{"compound": "OsTc3N2 (osmium technetium nitride)", "space_group": "P-6m2, hexagonal", "method": "r2SCAN meta-GGA", "D_calc [g/cm3]": 12.71, "crystal binding energy relative to isolated atoms [eV atom⁻¹]": 6.11, "electronic DOS g(EF) [per eV per atom]": 0.611}
{"compound": "CoNi2Si6 (cobalt nickel silicide)", "space_group": "Cmcm, orthorhombic", "method": "DFT (PBEsol)", "D_calc [g/cm3]": 5.01, "energy relative to competing phases [meV/atom]": -13, "electronic DOS g(EF) [per eV per atom]": 0.14}